First-principles data

[DFT (LDA)] BaCO3 (barium carbonate) (C2/m, No. 12): minimum pair distance r_min around Ba sites = 2.592 Å